Q: What does r2SCAN+D3(BJ) give for neutral V_N (site 6 of 8) in Ge2SiN4 (Pm) (28-atom supercell, elemental reference states) (remark: doubtful: it includes the strain energy of another functional's geometry)?
A: The formation energy E_f is 3.00 eV.